Computed values

HfSn2S2Se4 (Cm), +2.4% uniaxial strain along [010], other dimensions held; rev-vdW-DF2; energy relative to the unstrained cell: 4.649 meV/atom; uniaxial stress, positive in tension: 2.472 GPa
As1 Ba2 Cu2 F2 Sb1 (#99), -1.2% biaxial strain parallel to (001); r²SCAN (remark: doubtful); energy relative to the unstrained cell: 1.602 meV/atom